LiTaRhTl (space group F4̄3m, No. 216); PET-OMat-S+D3(BJ) (machine-learned potential); bulk modulus B0: 156 GPa